DFT results

Ca3ZnCoO6 (C2/c) was studied in r2SCAN+U, where its effective hole mass 10° away from the [101] direction equals 1.6 m_0, its m$_{h}$* (24° from c) equals 6.0 m_0 and its effective hole mass parallel to b equals 9.5 m_0.
Within DFT (r2SCAN), tetragonal Pt$_{3}$NiFe$_{2}$ (P4/mmm) is found to have a logarithmic derivative of the magnetic moment with respect to volume of 0.47 and an inverse volume compressibility of 222 GPa.
K2NaH3 (P-3m1) was studied in r2SCAN + spin-orbit coupling, where its valence-band spin-splitting energy equals 0.00 meV, its VB spin-splitting coefficient α equals 0.00 eV Å, its energy separation of the spin-split conduction bands equals 0.00 meV and its conduction band spin splitting parameter α$_{c}$ equals 0.00 eV Å.
rhombohedral Sn$_{2}$Rb$_{2}$O$_{3}$ (R$\bar{3}$m) was studied in DFT (r2SCAN), where its EFG tensor eigenvalue V$_{zz}$ for Sn equals -20.9 ×10²¹ V/m², its quadrupole asymmetry parameter for tin equals 0.00, its EFG tensor eigenvalue V$_{zz}$ for O equals 9.52 ×10²¹ V/m², its quadrupole asymmetry parameter for oxygen equals 0.09, its O NQCC (absolute value) equals 5.89 MHz and its highest O NQR frequency equals 1.77 MHz.
Cs2CeTm2S6 (C2/m) was studied in r2SCAN+rVV10, where its average volume per atom equals 30.5 Å3/atom.
monoclinic Zr$_{3}$ScP$_{4}$ (P2/c) was studied in DFT (r2SCAN), where its average volume per atom equals 18.5 Å3/atom.
triclinic C$_{21}$H$_{14}$BrNO (P$\bar{1}$) was studied in r2SCAN+rVV10, where its calculated band gap equals 1.71 eV.
Within DFT (r2SCAN), ScAl2 (Cmmm) is found to have a closest Sc–Al contact distance of 2.85 Å and a distance between nearest aluminum atoms of 2.88 Å.
Within DFT (r2SCAN), SrMgCuSi2 (I-4m2) is found to have an optical dielectric constant (real part, 633 nm) of 4.5 and an imaginary part of the dielectric function at 633 nm of 15.
rhombohedral SnAu$_{4}$Mg$_{2}$Y (R$\bar{3}$m) was studied in DFT (r2SCAN), where its unscreened plasma frequency equals 5.52 eV, its root mean square (RMS) electron velocity on the Fermi surface equals 8.38 ×10⁵ m/s, its ρ·λ equals 14.0 ×10⁻¹⁶ Ω m², its minimum plasma frequency equals 5.48 eV, its maximum plasma energy ħω_p equals 5.59 eV and its product of resistivity and electron mean free path along the most favourable axis equals 13.6 ×10⁻¹⁶ Ω m².
CaMg2NpO6 (R3) was studied in DFT (r2SCAN), where its density-of-states mass of conduction electrons equals 22 m_0, its conduction band effective density of states N$_{c}$ at room temperature equals 2.7e+21 cm⁻³, its energy of the next same-spin conduction band above the lowest conduction band equals 0.00 eV, its energy of the opposite-spin conduction band minimum above the CBM equals 0.12 eV, its m$_{dh}$* equals 27 m_0 and its effective density of states for holes at room temperature equals 3.6e+21 cm⁻³.
monoclinic C$_{7}$H$_{3}$F$_{3}$O$_{2}$ (P2$_{1}$/c) was studied in r2SCAN+rVV10, where its m$_{h}$* (11° from c) equals 2.9 m_0, its hole effective mass at 11° from the normal to the bc plane equals 5.2 m_0 and its effective hole mass parallel to b equals 30 m_0.
ZrGa (I41/amd) was studied in DFT (r2SCAN), where its optical dielectric constant (real part, 633 nm) equals 2.1 and its imaginary part of the dielectric function at 633 nm equals 13.
orthorhombic Ga$_{8}$In$_{3}$Ba$_{3}$ (Immm) was studied in DFT (r2SCAN), where its optical dielectric constant (real part, 633 nm) equals -6.4 and its imaginary part of the dielectric function at 633 nm equals 23.
hexagonal Al$_{3}$PdRhNiZr$_{3}$ (P$\bar{6}$) was studied in DFT (r2SCAN), where its elastic modulus c$_{11}$ equals 234 GPa, its elastic modulus c$_{12}$ equals 91.5 GPa, its elastic modulus c$_{13}$ equals 130 GPa, its elastic modulus c$_{33}$ equals 186 GPa and its elastic modulus c$_{44}$ equals 88.2 GPa.
Within r2SCAN+U, Na2CuMnF8 (C2/m) is found to have an E above hull of 35 meV atom⁻¹ and a mass density of 3.46 g/cm3.